Calculated properties

Crystal	System	Theory	Remark	Result
α-cristobalite SiO2(101) with 4.9 single silanols per nm²	etch step (*CH2)(*O)2SiF + CH3F(g) → (*CH2)(*O)SiF2 + *OCH3 (CH3F breaking the Si-O back bond; CH2 in place of one of the site's O neighbours), 1.63 nm² cell	transition-state theory on r2SCAN+rVV10	this method missed its lab check on barriers; a lower path may exist	log₁₀ of the barrier-crossing rate (s⁻¹ per free site) from the gas phase at 25 °C and 1 Torr -47.6; log₁₀ of the barrier-crossing rate (s⁻¹ per free site) from the gas phase at 250 °C and 1 Torr -26.6; log₁₀ of the barrier-crossing rate (s⁻¹ per free site) from the gas phase at 600 °C and 1 Torr -15.2; log₁₀ of the surface reaction rate constant k (s⁻¹) from the adsorbed state at 25 °C -44.2; log₁₀ of the surface reaction rate constant k (s⁻¹) from the adsorbed state at 250 °C -20.5; log₁₀ of the surface reaction rate constant k (s⁻¹) from the adsorbed state at 600 °C -7.9
(100) face of silicon in the 2×1 reconstruction, with each dimer passivated by one NH$_2$ and one H and NH$_2$ confined to one side of the row	etch step (*Si)2(*SiH)Si(NH2) + HCl(g) → (*Si)2SiCl(NH2) + *SiH2 (HCl breaking the Si-Si dimer bond), 1.18 nm² slab model	transition-state theory on rev-vdW-DF2//r2SCAN+rVV10	r2SCAN+rVV10 missed its lab check on barriers; a higher saddle may lie on the way	log₁₀ of the barrier-crossing rate (s⁻¹ per free site) from the gas phase at 250 °C and 1 Torr -1.4; log₁₀ of the barrier-crossing rate (s⁻¹ per free site) from the gas phase at 600 °C and 1 Torr 0.5
Ge(111) terminated with one Br per outermost Ge atom	etch step Cl2(g) → Cl (on a further Br) + Cl (on a further Ge), with the surface's Ge-Br parted, which frees BrCl (the first reaction of Cl2 near the Ge-Ge back bond of (*Ge)3GeBr), A = 1.25 nm² per surface cell	transition-state theory on rev-vdW-DF2//r2SCAN+rVV10	r2SCAN+rVV10 missed its lab check on barriers; another bond may react more easily	log10 r (r in s⁻¹ per free site) from the gas phase at 1 Torr, 25 °C -26.3; log10 r (r in s⁻¹ per free site) from the gas phase at 1 Torr, 250 °C -13.8; log10 r (r in s⁻¹ per free site) from the gas phase at 1 Torr, 600 °C -7.0; log10 k (k in s⁻¹) at 25 °C, starting from the adsorbed state -19.1; log10 k (k in s⁻¹) at 250 °C, starting from the adsorbed state -5.8
β-Si$_3$N$_4$(0001) surface with 6.0 NH$_2$/nm² and 6.0 NH/nm²	reaction N-ZrCl(NH2)2* + NH3 → N-Zr(NH2)3* + HCl (co-reactant's ligand exchange; following N-H* + ZrCl4 → N-ZrCl3* + HCl and then N-ZrCl3* + NH3 → N-ZrCl2(NH2)* + HCl and then N-ZrCl2(NH2)* + NH3 → N-ZrCl(NH2)2* + HCl; the grafted Zr is bonded to one N and three NH2 of the surface), lateral cell size 1.50 nm²	transition-state theory on HSE06-D3(BJ)//r2SCAN+rVV10	r2SCAN+rVV10 missed its lab check on barriers; the products lie above the transition state	log10 of the barrier-crossing rate in s⁻¹ per vacant site from the gas phase at 100 °C and 1 Torr -3.2; log10 of the barrier-crossing rate in s⁻¹ per vacant site from the gas phase at 200 °C and 1 Torr -2.0; log10 of the barrier-crossing rate in s⁻¹ per vacant site from the gas phase at 300 °C and 1 Torr -1.2; log10 of the barrier-crossing rate in s⁻¹ per vacant site from the gas phase at 400 °C and 1 Torr -0.6; log10 k for the surface reaction of the adsorbed reactant (k in s⁻¹, 100 °C) 0.4; log10 k for the surface reaction of the adsorbed reactant (k in s⁻¹, 200 °C) 2.8